Calculated properties

Within r2SCAN+rVV10, monoclinic PbGaO2Cl in #11 is found to have an EFG V_zz (Pb) of 27.1 ×10²¹ V/m², a Pb-site field-gradient asymmetry parameter of 0.59, an EFG V_zz (Ga) of -9.08 ×10²¹ V/m², a Ga-site field-gradient asymmetry parameter of 0.51, a magnitude of the Ga quadrupole coupling constant of 37.6 MHz and a highest nuclear quadrupole resonance frequency of gallium of 19.6 MHz.
orthorhombic PdAg2S in #63 was studied in r²SCAN, where its number of electrons in occupied 4d states per Pd atom equals 9.3, its occupied Pd 4d band center relative to the Fermi level equals -2.97 eV, its number of electrons in occupied 4d states per Ag atom equals 9.9, its occupied Ag 4d band center relative to the Fermi level equals -4.58 eV, its number of electrons in occupied 3p states per S atom equals 4.7 and its occupied S 3p band center relative to the Fermi level equals -4.75 eV.